Simulation summary

- Ga3Mg(111) [Pm-3m, cubic], 7.2 Å film: r2SCAN meta-GGA (remark: doubtful: the k-mesh, or the interpolation on it, may be too coarse) electronic DOS in a window of about ±0.2 eV centered on the Fermi energy 0.475 states/eV per atom